r2SCAN predicts that Cl on O's site in amorphous In-Ga-Zn oxide (In:Ga:Zn = 2:1:2) (charge +1, as a chloride ion, with Cl bonded to Ga at 2.36 Å, In at 2.65 Å) (remark: a learned potential made the glass) has a highest harmonic wavenumber of the defect with the host atoms frozen of 275 cm⁻¹ and a net atomic charge of that Cl from Bader analysis of -0.67 e.
r2SCAN gives interstitial oxygen in amorphous indium gallium zinc oxide (In:Ga:Zn = 3:1:2) (charge -2, as an oxide ion, with O bonded to Zn at 1.93 Å, Ga at 1.98 Å, In at 2.08 Å) (remark: a learned potential made the glass) a highest harmonic wavenumber of the defect with the host atoms frozen of 592 cm⁻¹ and a net atomic charge of that O from Bader analysis of -1.29 e.